Computed values

Crystal	Symmetry	Functional	net magnetic moment μ [μ_B/atom]
trigonal Pd2La3CsTe3	#164	r2SCAN+rVV10	0.00